low-density amorphous structure of InGaZnO4 at 4.75 grams per cubic centimetre, O atom (bonded to 2 Ga and 1 Zn at 1.83 to 1.95 Å), defect-free quenched configuration #8 by r2SCAN with semicore states (remark: such values missed their lab check; a learned potential made the glass; the sign means little, as η is near 1) -> nuclear quadrupole coupling constant C_Q of ¹⁷O -5.10 MHz